Calculated properties

HISS run on O vacancy with added 2 H near the interface of orthorhombic Hf0.5Zr0.5O2(100) on amorphous SiO2, 0.3 Å deep in the o-phase Hf0.5Zr0.5O2, relative to interface 1 (remark: one site in one model; a metastable level in HSE06; the passivant doesn't stay bonded at the defect; the same calculation in HSE06 missed its lab check) finished: ε(+4/+3) − E_VBM (orthorhombic Hf0.5Zr0.5O2) = 4.64 eV, ε(+3/+2) − E_VBM (orthorhombic Hf0.5Zr0.5O2) = 2.17 eV